First-principles data

NbScSe4 (P2/m), nanosheet, 1 layer by DFT-LDA → mean density of states in a window of roughly ±0.2 eV centred on E_F 0.156 states/eV per atom
NiCoGe2 (010) surface (Pmc2_1), 17.6 Å film by DFT-LDA → mean density of states in a window of roughly ±0.2 eV centred on E_F 0.384 states/eV per atom